Within HSE06 on r²SCAN geometries, an O atom (bonded to 2 In and 1 Ga; to 2 In and 2 Ga without the defect; 3.01 Å from the defect) at interstitial H (charge -1; as a hydroxyl; nearest metals Ga at 2.3 Å, Ga at 2.4 Å, Ga at 3.0 Å, Ga at 3.0 Å and Ga at 3.1 Å) in underdense amorphous InGaZnO4 of density 5.53 g/cm³ (remark: such values missed their lab check; a learned potential made the glass; metals trap two of the electrons, and in HSE06 such forms are almost never as stable as charge +1; includes a lasting rearrangement of the glass; the sign means little, as η is near 1) is found to have a C_Q (e²qQ/h) of ¹⁷O of 3.18 MHz.